C10H24Mn2O14 in #2 / r²SCAN+rVV10 / energy separation to the next valence band of the same spin 0.31 eV
NaCuUTe3 in Cmcm / r²SCAN+rVV10 / energy separation to the next valence band of the same spin 0.04 eV
MgNi2Fe3Sb(PO4)6 in #1 / r²SCAN+U / energy separation to the next valence band of the same spin 1.61 eV / energy separation between the spin-up and spin-down valence-band maxima 0.02 eV
HgInF6 in P-1 / DFT (r2SCAN) / energy separation to the next valence band of the same spin 0.10 eV